Computed values

WC predicts that AgPb (110) (#221) (12.9 Å film) (remark: doubtful: it includes the strain energy of another functional's geometry) has a surface energy γ of 0.6 J/m^2. PET-OMat-S (machine-learned potential) gives L12-ordered CoPd3 (111) (6.7 Å film) a surface energy γ of 1.4 J/m^2. DFT-PBE gives the (110) surface of TaNbWC3 (I4mm) (4.4 Å film) (remark: doubtful: it includes the strain energy of another functional's geometry) a surface energy γ of 1.4 J/m^2. SevenNet-l3i5+D3(BJ) (machine-learned potential) predicts that ordered Mg0.4Cd0.2Hg0.4S (100) (#119) (6.1 Å film) (remark: doubtful: the cells may differ in a second way, such as a distortion that only some of them made, so their differences needn't come from the stated change) has a surface energy γ of 0.6 J/m^2.